{"formula": "elementary step MoOCl4* → MoCl4* + O* on the Si termination of tetragonal MoSi2(112) at 7.3 nm⁻² H precoverage", "case": "1.24 nm² of surface per periodic cell", "xc": "RPBE//rev-vdW-DF2", "remark": "the layer rearranges into a higher form than its reference, and a lower one may exist; the barrier may be too high, as the path starts above the reactants' lowest state; the surface itself rearranges", "forward barrier Ea,fwd, referenced to the adsorbed reactant [eV]": 1.50}
{"formula": "bare α-Al2O3(1-102)", "case": "C atom (bonded to 3 H and O) of intact adsorbed MeOH, coverage 0.82 per nm²", "xc": "r2SCAN ΔSCF on r2SCAN+rVV10 geometries", "remark": "not checked against measurements", "C 1s XPS chemical shift from C bound to 3 H and one O in gaseous methanol [eV]": -0.42, "initial-state part of the C 1s shift (relative to C bonded to 3 H and O in gaseous MeOH) [eV]": 0.83, "final-state (screening) part of the C 1s shift (relative to C bonded to 3 H and O in gaseous MeOH) [eV]": -1.25}
{"formula": "amorphous Ga2O3", "case": "Ga atom (with a share of the trapped electrons; neighbours O at 1.88, 1.92 and 2.06 Å; nearest metal Ga at 2.54 Å; 1.38 Å from the defect) at an O vacancy holding one H (charge -1; as H on metal; the missing O was bonded to 3 Ga; nearest metals Ga at 1.4 Å, Ga at 1.5 Å, Ga at 2.6 Å, Ga at 2.8 Å and Ga at 3.4 Å)", "xc": "r2SCAN meta-GGA", "remark": "such values missed their lab check; a learned potential made the glass; the structure isn't a minimum in HSE06; metals trap two of the electrons", "⁷¹Ga quadrupolar coupling constant C_Q [MHz]": 27.8, "quadrupole asymmetry parameter η": 0.41}
{"formula": "monoclinic HfO2", "sg": "P21/c", "case": "vacancy of O next to interstitial H, on the O site with 3 Hf neighbours at a mean 2.08 Å, net spin 0 μB at charge +3 and 1 μB at charge +2", "xc": "HSE06 + one-dimensional multiphonon theory", "remark": "one charge is never the lowest (negative U); the pair isn't bound at some charges; other routes probably dominate; such values missed their lab check badly, and real capture can be far faster", "direct multiphonon electron capture cross-section at 300 K, charge state +3 [cm²]": 3.9e-16, "direct multiphonon electron capture cross-section at 150 K, charge state +3 [cm²]": 2.1e-16, "direct multiphonon electron capture cross-section at 450 K, charge state +3 [cm²]": 7.4e-16, "direct multiphonon electron capture coefficient at 300 K for the defect in charge state +3 [cm³/s]": 3.7e-09, "Ea of the electron capture cross section around 300 K, defect initially in charge state +3 [eV]": 0.04}
{"formula": "interstitial O near the interface of amorphous Al2O3 on amorphous InGaZnO4", "case": "3.0 Å into the amorphous InGaZnO4 from interface 2, bonded to 1 In + 1 O + 1 Zn at charge 0, bonded to 1 Al + 2 In + 1 Zn at charge -2", "xc": "TASK", "remark": "one site in one model; the glass itself may hold the carrier; includes a wider rearrangement of the stack; not converged with the cell's size; its depth differs with its charge; the same calculation in HSE06 missed its lab check", "thermodynamic charge-state transition energy (0/-2) measured from the valence band top of amorphous InGaZnO4 [eV]": 0.33}
{"formula": "YCoSi2", "sg": "Cmcm", "xc": "RPBE + Boltzmann transport", "remark": "the same calculation in r2SCAN missed its lab check", "ρa(373 K), phonon-limited [micro-ohm cm]": 29.4, "electron-phonon resistivity at 373 K along [010] [micro-ohm cm]": 100, "c-axis phonon-limited resistivity at 373 K [micro-ohm cm]": 22.2, "direction-averaged phonon-limited resistivity at 373 K [micro-ohm cm]": 33.7}
{"formula": "GaF3(01-12) with a single extra GaF3 formula unit", "case": "reaction Ga(HCOO)* + 2 F* → GaF2(HCOO)(g) at the added Ga atom (originally bonded to 6 F), simulation cell with a 2.01 nm² cross-section parallel to the surface", "xc": "RPBE//r2SCAN+rVV10", "remark": "not checked against measurements; a state may be metastable", "desorption energy of the etching product [eV]": 0.95}
{"formula": "molecular O2 at an interstitial site in a-In-Zn-O (In:Zn atomic ratio 2:1)", "xc": "DD-PBE0", "remark": "a learned potential made the glass; not checked against measurements, and a related check on crystals missed", "site-to-site standard deviation of the effective correlation energy U at void-adjacent sites [eV]": 0.42}
{"formula": "Ru-doped Σ9 (114)[1-10] symmetric tilt grain boundary of fcc Cu", "case": "area per solute atom of 1.08 nm²", "xc": "RPBE", "remark": "only its sign in r2SCAN was checked against measurements", "Δ(2γ_int) per solute atom in the Rice-Wang model, solute at its most stable site on either fracture surface (negative = embrittling) [eV]": 0.40}
{"formula": "gaseous CHI3", "case": "name: triiodomethane", "xc": "r2SCAN-D4//ωB97X-D3(BJ)", "remark": "not checked against measurements; this method's vertical and adiabatic electronic energies are in an impossible order, so at least one is poor", "adiabatic ionisation energy to the rearranged cation [eV]": 8.86}
{"formula": "a-HfO2/a-In2O3 stack", "case": "Hf atom (bonded to 5 O at 2.03 to 2.37 Å and 1 N at 2.12 Å; bonded to the added N; 0.5 Å into the amorphous HfO2 from the interface) at an O vacancy with added N (charge -1; at the interface) in a stack", "xc": "PBEsol ΔSCF on HSE06 geometries", "remark": "atoms' shifts narrowly missed their lab check; one small model of the interface; the frozen core made Hf's shifts 21% too large in test molecules", "Hf 4f chemical shift from the average binding energy in the bulk-like region of the amorphous HfO2 in the absence of the defect [eV]": -0.67, "Hf 4f ΔBE (initial-state part, ref. mean BE inside a-HfO2 without the defect) [eV]": -0.52, "Hf 4f final-state shift, referenced to the mean peak position in the interior of the pristine amorphous HfO2 [eV]": -0.15}
{"formula": "interstitial H in amorphous In2O3 (in cells of 150 atoms)", "xc": "r2SCAN meta-GGA", "remark": "a learned potential made the glass; not checked against measurements; the RPA puts such levels lower in energy", "site-to-site standard deviation of the charge transition level ε(+1/-1) with the -1 state restricted to the hydride [eV]": 0.18}